crystal; space group; system; theory; remark; result
LaxY1−xVO4 (x = 0.125); I41/amd; configurationally random alloy; hybrid DFT (HSE06); -; energy gap E_g from the VBM to the CB valley at k ≈ (0, 0, 0.19) 4.64 eV
sulvanite-type Cu3TaS4; P-43m; W_Ta defect; r2SCAN with HSE06 band edges; -; "no-phonon line energy for hole trapping by the defect in charge state 0 1.82 eV; relaxation energy E_rel (hole capture, initial charge 0) 0.07 eV; free-to-bound emission peak (radiative hole capture, initial q = 0) 1.76 eV; PL FWHM (300 K, hole capture, initial charge 0) 0.14 eV"
rhombohedral Y3InO6 (yttrium indium oxide); R-3; -; r2SCAN with HSE06 band edges; -; "p-type doping limit above the VBM 0.67 eV; n-type doping limit below the CBM 0.83 eV"
Mn5Co6Ga; Cmmm; (100) surface, ending in Mn5Co6Ga over Mn5Co6Ga; DFT (r2SCAN); -; specific surface energy 2.3 J m⁻²
Cd4Te3S; Pmm2; (001) surface, ending in half a plane of Cd over TeS, from the bulk band edges; r2SCAN+rVV10; -; conduction band minimum below the vacuum level 4.4 eV
triclinic C12H12Br3N2Sb; P-1; (-111) face, top layer H (out of CH2), then H, half a plane of H, half a plane of H, CH (out of CH2) and C; r2SCAN+rVV10; -; shift of the outer H atoms toward the vacuum, relative to the slab midplane 0.12 Å
monoclinic Ba5SnTe6 (barium tin telluride); C2/m; Sn_Te defect, crystallographic site 4i, (x, y, z) = (0.26, 0, 0.74); hybrid DFT (HSE06); further charges may be stable; "transition level (4+/2+) above E_v 1.07 eV; transition level (4+/2+) below E_c 1.23 eV; transition level (2+/0) above E_v 1.25 eV; transition level (2+/0) below E_c 1.05 eV; acceptor ionization energy (0/1-) 1.40 eV; acceptor level (0/1-) below E_c 0.90 eV"
CdCN2; R-3m; Co on Cd's site; r2SCAN with HSE06 band edges; -; "donor level (1+/0) above E_v 0.89 eV; donor ionization energy (1+/0) 2.74 eV; acceptor ionization energy (0/1-) 2.88 eV; acceptor level (0/1-) below E_c 0.75 eV"
monoclinic ZrO2; P21/c; O_i–Ta_Zr complex; hybrid DFT (HSE06); Ta_Zr–O_i(-2) is lower with its parts further apart; "double acceptor level (1-/2-) above E_v 4.93 eV; double acceptor level (1-/2-) below E_c 0.28 eV"
BaHf2O5; C2/m; Hf on Ba's site, site 4i at 0.15 0 0.5; r2SCAN with HSE06 band edges; further charges may be stable; "unpaired-electron count n_unp at a net charge of +2 0.00; unpaired-electron count n_unp at a net charge of +1 1"
orthorhombic MgCd2ZnO4 (magnesium cadmium zinc oxide); Imma; Li_Zn defect, Δμ at the growth limit of lowest defect ΔH_f; r2SCAN with HSE06 band edges; further charges may be stable; defect formation energy with E_F halfway between the VBM and CBM 0.48 eV
rhombohedral AgTaO3 (silver tantalum oxide); R-3c; Vac_O defect; r2SCAN with HSE06 band edges; further charges may be stable; "no-phonon line energy for hole trapping by the defect in charge state 0 2.64 eV; relaxation energy E_rel (hole capture, initial charge 0) 0.77 eV; mean phonon energy of the q → q + 1 hole-capture transition with q = 0 45 meV; lower bound on the electron–phonon coupling strength (Huang–Rhys S) for hole capture at defect charge 0 17.4; classical hole capture barrier (q = 0) 1.12 eV; free-to-bound emission peak (radiative hole capture, initial q = 0) 1.86 eV"